Calculations on SrZrC2I2 in Cm (+1.6% biaxial strain in the (001) plane) with PBE+D3(BJ) yield a density of states N(E) averaged over approximately EF ± 0.2 eV of 0.337 states/eV per atom, a strain energy per atom of 3.125 meV/atom and an average in-plane stress (σxx + σyy)/2 (tensile > 0) of 1.350 GPa.

With DFT (LDA), we obtain for KHF2 in I4/mcm (-2.4% biaxial strain in the (110) plane) a calculated energy band gap of 7.42 eV.

With DFT-r2SCAN, we obtain for CoPd3Ni2Si3 (cobalt palladium nickel silicide) in I-4m2, no. 119 (pressurized to 12 GPa) a dilatation ΔV/V of -5.870 %.

With TPSS, we obtain for Pd6SiGe2 in P-6, no. 174 (remark: doubtful: it includes the strain energy of another functional's geometry) an E_form of -0.61 eV atom⁻¹.

Calculations on Pb2LaTaO6 (lead lanthanum tantalum oxide) in C2/m, no. 12 with revPBE yield a calculated lowest direct band-gap energy E_dir of 2.150 eV.

With DFT-r2SCAN, we obtain for Al6O (aluminum oxide) in R-3m, no. 166 an E_form of -0.52 eV atom⁻¹.

With DFT-r2SCAN, we obtain for ordered Hf0.5Ti0.5O2 in Pmmm, no. 47 (-1.5% uniaxial strain parallel to [010]) a volume of 11.4 Å³ per atom.

Calculations on WVS4 in P-3m1 (+2% biaxial strain in the (0001) plane) with PBE+D3(BJ) yield a density of states N(E) averaged over approximately EF ± 0.4 eV of 0.270 states/eV per atom, a spin polarisation near the Fermi level of -24.18 %, a max. atomic spin moment ms of 0.749 Bohr magnetons, a strain energy per atom of 10.49 meV/atom and an average in-plane stress (σxx + σyy)/2 (tensile > 0) of 5.005 GPa.

With DFT-PBE, we obtain for α-Si3N4 in P31c (+1.2% biaxial strain in the (0001) plane) an a-axis length of 7.903 Å, a length of lattice vector c of 5.625 Å, a mass per unit volume of 3.063 g cm⁻³, a ⟨dNN⟩ of 1.747 Å, a shortest center-to-vertex distance in the Si coordination polyhedron of 1.740 Å and a longest Si–X distance (X = first-shell neighbor) of 1.767 Å. As measured, unstrained Si3N4 (α, P31c) has a = 7.76, c = 5.62 Å and a density of 3.2 g/cm³ (300 K).

With PBE+U, we obtain for Ba2CuCo2O5 (barium copper cobalt oxide) in Immm, no. 71 a volume of 14.2 Å³ per atom.

With PET-OMAD-S (machine-learned potential), we obtain for In3Ga2BN6 in P3m1, no. 156 a lowest zone-center optical phonon frequency (negative if imaginary) of -164.4 cm^-1.

Calculations on Mn2Sb2Te5 in P-3m1, no. 164 (-0.75% uniaxial strain parallel to [11-20]) with PBE+D3(BJ) yield a volume of 27.4 Å³ per atom.